Computed values

Crystal  Symmetry  Method  Remark  E_form [eV/atom]
GaInSc₂N₄  P4mm  PBEsol  -  -1.01
In₂AlTe₂S₂  Cm  HSE06  -  -0.51
Pb3ZnSeTe3  Amm2  r2SCAN  -  -0.48
PtCaSi₃  I4mm  MS0  doubtful: it includes the strain energy of another functional's geometry  -0.53
SnIrCa  P4/nmm  r2SCAN  -  -0.61
Sn₇Ge₃Si₂  P3m1  r2SCAN  -  0.10
K2N3I  P4/mbm  PBEsol  -  -0.70
MoVS4  P-6m2  rMS-RPBEl  doubtful: it includes the strain energy of another functional's geometry  -0.77